optB86b-vdW on r²SCAN geometries gives a W-on-Ta substitution in Ta4N3 (I4/mmm, tetragonal) (an ordered alloy, the lowest of the inequivalent sites) (remark: not checked against measurements) a solution energy of W relative to bulk W and bulk Ta of 1.36 eV.

RPBE on r²SCAN geometries predicts that W on Ti's site in TiSi2 (Fddd) (rich limits set by the pure elements or spontaneous vacancies, ignoring other compounds) (remark: not checked against measurements) has a solution energy of W under Ti-rich conditions, relative to bulk W of 0.53 eV and a solution energy of W under Si-rich conditions, relative to bulk W of -1.02 eV.

PBE0-D3(BJ) on r²SCAN+rVV10 geometries predicts that one CH4 molecule in porous organosilicate glass (SiCOH) with two methyl groups to three Si (modelled as Si27C18O45H54) (at one cell's lowest site, centred 2.9 Å from the nearest atom of the undisturbed glass, closest contacts H to H 2.53 Å and H to H 2.56 Å) (remark: not checked against measurements; the glass is a bond-switching model) has a ΔE_sol (free gas → dissolved state, negative if exothermic) of -0.29 eV.

PBEsol on r²SCAN geometries predicts that an added Sn atom in a-TiSi (relaxed from the largest voids, mean over sites) (remark: not checked against measurements; a learned potential made the glass) has a solution energy with bulk tin as the reference state of 1.26 eV.

r2SCAN predicts that a Mo-on-Al substitution in titanium trialuminide (I4/mmm, tetragonal) (the lowest of the inequivalent sites, rich limits set by the pure elements or spontaneous vacancies, ignoring other compounds) (remark: not checked against measurements) has a solution energy of Mo under Ti-rich conditions, relative to bulk Mo of 0.34 eV and a solution energy of Mo under Al-rich conditions, relative to bulk Mo of 0.92 eV.

HSE06 on r²SCAN geometries predicts that an extra La atom in fluorosilicate glass (SiOF) with 7% F (charge 0, mean over cells' lowest sites) (remark: not checked against measurements; the glass is a bond-switching model) has an incorporation energy relative to an isolated La atom of -3.27 eV.

rev-vdW-DF2 on r²SCAN+rVV10 geometries predicts that one CO molecule in hydrogenated amorphous silicon nitride (SiN:H) with 20% H (modelled as Si44N62H26) (at one cell's lowest site, centred 2.07 Å from the nearest atom of the undisturbed glass, closest contact C to H 2.00 Å) (remark: not checked against measurements; the glass is a bond-switching model; for the intact gas, which may also react with the glass) has a ΔE_sol (free gas → dissolved state, negative if exothermic) of 0.31 eV.

r²SCAN on r²SCAN+rVV10 geometries predicts that one He atom in BPSG with an atomic ratio B:P:Si = 3:2:14 (modeled as Si28B6P4O75) (at one cell's lowest site, centred 3.15 Å from the nearest atom of the undisturbed glass, closest contact He to O 3.16 Å) (remark: not checked against measurements; the glass is a bond-switching model) has a ΔE_sol (free gas → dissolved state, negative if exothermic) of -0.01 eV.

r²SCAN+rVV10 on rescaled r²SCAN geometries predicts that an interstitial O atom in tantalum nitride (P-6m2, hexagonal) (most stable site, O next to 3 Ta and 6 N, O taken from O2 gas) (remark: not checked against measurements) has a solution energy without ZPE correction of 0.04 eV and a solution energy including r2SCAN zero-point energy of 0.13 eV.

RPBE on r²SCAN geometries predicts that an Ag-on-Si substitution in tungsten disilicide (I4/mmm, tetragonal) (rich limits set by the pure elements or spontaneous vacancies, ignoring other compounds) (remark: not checked against measurements; may not be converged with the cell's size) has a solution energy of Ag under W-rich conditions, relative to bulk Ag of 2.15 eV and a solution energy of Ag under Si-rich conditions, relative to bulk Ag of 2.61 eV.

PBEsol on r²SCAN geometries gives an extra La atom in amorphous Al2SiO5 (charge +1, Fermi level at mid-gap, mean over cells' lowest sites) (remark: not checked against measurements; a learned potential made the glass) a solution energy with bulk lanthanum as the reference state of -2.13 eV and an incorporation energy relative to an isolated La atom of -6.87 eV.

PBE0-D3(BJ) on r²SCAN+rVV10 geometries predicts that one Ar atom in sp²-bonded amorphous BN (at one cell's lowest site, centred 3.15 Å from the nearest atom of the undisturbed glass, closest contact Ar to B 3.16 Å) (remark: not checked against measurements; the glass is a bond-switching model) has a ΔE_sol (free gas → dissolved state, negative if exothermic) of -0.19 eV.

PBEsol on r²SCAN geometries predicts that an interstitial Co atom in zirconium (P63/mmc, hexagonal) (remark: not checked against measurements) has an impurity formation energy of Co with μ_Co = E_bulk(Co) of 0.59 eV.

r²SCAN+rVV10 on rescaled r²SCAN geometries gives interstitial F in RhAl (Pm-3m) (most stable site, F next to 2 Al, F taken from F2 gas) (remark: not checked against measurements) a solution energy without ZPE correction of 0.84 eV and a solution energy including r2SCAN zero-point energy of 0.87 eV.

r2SCAN predicts that a W-on-vanadium substitution in vanadium nitride (P-6m2, hexagonal) (remark: not checked against measurements) has a solution energy of W relative to bulk W and bulk V of 1.34 eV.

r²SCAN+rVV10 on r²SCAN geometries gives interstitial Sc in a-SiCN:H with 39 at.% H (charge +1, Fermi level at mid-gap, mean over cells' lowest sites) (remark: not checked against measurements; the glass is a bond-switching model) a solution energy with bulk scandium as the reference state of -0.98 eV and an incorporation energy relative to an isolated Sc atom of -5.17 eV.